DFT results

- Cd3Be2Se3Te2 [R3m], at 4 GPa: MS-PBEl average volume per atom 20.5 Å^3/atom
- Zr<sub>3</sub>Al<sub>4</sub> [Immm, no. 71]: GGA-PBEsol average volume per atom 18.6 Å^3/atom
- LaNiAl [P-62m], +1.6% biaxial strain in the (0001) plane: PET-OMAD-S (machine-learned potential) average volume per atom 19.6 Å^3/atom
- Tl<sub>2</sub>SeCl<sub>4</sub>Br<sub>2</sub> [I4/mmm, no. 139]: HSE average volume per atom 29.8 Å^3/atom
- NbW<sub>2</sub>S<sub>3</sub>Te<sub>3</sub> [Cm, no. 8], (100)-plane biaxial strain: +2.4%: rVV10 average volume per atom 24.0 Å^3/atom
- CoPtNi<sub>2</sub>Ge<sub>2</sub> [P4mm, no. 99]: SevenNet-0 (machine-learned potential) average volume per atom 13.2 Å^3/atom
- γ-TiAl [P4/mmm, no. 123], +2.25% uniaxial strain parallel to [110]: r²SCAN average volume per atom 16.2 Å^3/atom
- SrGa2P2 [P63/mmc]: PBEsol+D3 average volume per atom 21.8 Å^3/atom
- ordered SnCdSe<sub>0.5</sub>Te<sub>1.5</sub> [C2/m, no. 12]: PET-MAD-S 1.6 (machine-learned potential) average volume per atom 29.0 Å^3/atom
- WAs [Pnma]: DFT-LDA average volume per atom 15.8 Å^3/atom
- Cu<sub>4</sub>AgAl<sub>5</sub> [P4/mmm, no. 123], -2.4% uniaxial strain parallel to [110]: PET-OMAD-S (machine-learned potential) average volume per atom 13.5 Å^3/atom
- MgCd<sub>5</sub>S<sub>5</sub>Se [P3m1, no. 156]: GGA-PBEsol average volume per atom 25.0 Å^3/atom